gaseous FeF, name: iron monofluoride by ωB97M-V without VV10//ωB97X-D3(BJ) (remark: not checked against measurements; a ground state's spin is unsure) -> mean static electronic polarizability 6.42 Å³
gaseous CoF(OH), name: fluoro(hydroxo)cobalt by ωB97M-V without VV10//ωB97X-D3(BJ) (remark: not checked against measurements) -> mean static electronic polarizability 4.56 Å³
gaseous AsPhCl2, name: dichloro(phenyl)arsine by ωB97M-V without VV10//ωB97X-D3(BJ) (remark: not checked against measurements) -> mean static electronic polarizability 19.3 Å³
gaseous HfCl4(CO), name: carbonyltetrachlorohafnium by ωB97M-V without VV10//ωB97X-D3(BJ) (remark: not checked against measurements) -> mean static electronic polarizability 16.0 Å³
gaseous Sn(iPr), name: isopropyltin by ωB97M-V without VV10//ωB97X-D3(BJ) (remark: not checked against measurements) -> mean static electronic polarizability 13.7 Å³
gaseous CH2FI, name: fluoroiodomethane by ωB97M-V without VV10//ωB97X-D3(BJ) (remark: not checked against measurements) -> mean static electronic polarizability 7.46 Å³
gaseous SnCl3(O2CH), name: trichloro(formato)tin by ωB97M-V without VV10//ωB97X-D3(BJ) (remark: not checked against measurements) -> mean static electronic polarizability 14.1 Å³
gaseous SeH(NH2), name: amidohydridoselenium by ωB97M-V without VV10//ωB97X-D3(BJ) (remark: not checked against measurements) -> mean static electronic polarizability 5.91 Å³
gaseous BH(NMe3), name: hydrido(trimethylamine)boron by ωB97M-V without VV10//ωB97X-D3(BJ) (remark: not checked against measurements; a ground state's spin is unsure) -> mean static electronic polarizability 11.7 Å³
gaseous Co(CO)(NO)(OH2), name: aqua(carbonyl)(nitrosyl)cobalt by ωB97M-V without VV10//ωB97X-D3(BJ) (remark: not checked against measurements; spin-contaminated) -> mean static electronic polarizability 10.4 Å³
gaseous CaMe, name: methylcalcium by ωB97M-V without VV10//ωB97X-D3(BJ) (remark: not checked against measurements) -> mean static electronic polarizability 21.6 Å³
gaseous Co(SiCl3), name: (trichlorosilyl)cobalt by ωB97M-V without VV10//ωB97X-D3(BJ) (remark: not checked against measurements) -> mean static electronic polarizability 15.1 Å³
gaseous ZnMe2(SMe2), name: (dimethyl sulfide)dimethylzinc by ωB97M-V without VV10//ωB97X-D3(BJ) (remark: not checked against measurements) -> mean static electronic polarizability 15.2 Å³
gaseous SiMe3(NEt2), name: (diethylamino)trimethylsilane by ωB97M-V without VV10//ωB97X-D3(BJ) (remark: not checked against measurements) -> mean static electronic polarizability 18.1 Å³
gaseous VMe3, name: trimethylvanadium by ωB97M-V without VV10//ωB97X-D3(BJ) (remark: not checked against measurements) -> mean static electronic polarizability 12.1 Å³
gaseous MnF3, name: manganese trifluoride by ωB97M-V without VV10//ωB97X-D3(BJ) (remark: not checked against measurements) -> mean static electronic polarizability 4.29 Å³
gaseous TiF2Cl, name: chlorodifluorotitanium by ωB97M-V without VV10//ωB97X-D3(BJ) (remark: not checked against measurements) -> mean static electronic polarizability 6.83 Å³
gaseous ScF2, name: scandium difluoride by ωB97M-V without VV10//ωB97X-D3(BJ) (remark: not checked against measurements) -> mean static electronic polarizability 12.2 Å³
gaseous BBr3(CO), name: tribromo(carbonyl)boron by ωB97M-V without VV10//ωB97X-D3(BJ) (remark: not checked against measurements) -> mean static electronic polarizability 14.0 Å³
gaseous GeCl2(NEt2), name: dichloro(diethylamido)germanium by ωB97M-V without VV10//ωB97X-D3(BJ) (remark: not checked against measurements) -> mean static electronic polarizability 18.8 Å³
gaseous SiCl2(NCO), name: dichloro(isocyanato)silicon by ωB97M-V without VV10//ωB97X-D3(BJ) (remark: not checked against measurements) -> mean static electronic polarizability 11.6 Å³
gaseous GeCl3(acac), name: (acetylacetonato)trichlorogermane by ωB97M-V without VV10//ωB97X-D3(BJ) (remark: not checked against measurements) -> mean static electronic polarizability 20.9 Å³
gaseous ZrHCl3, name: trichlorohydridozirconium by ωB97M-V without VV10//ωB97X-D3(BJ) (remark: not checked against measurements) -> mean static electronic polarizability 12.6 Å³
gaseous W(iPr)Cl5, name: pentachloro(isopropyl)tungsten by ωB97M-V without VV10//ωB97X-D3(BJ) (remark: not checked against measurements) -> mean static electronic polarizability 24.3 Å³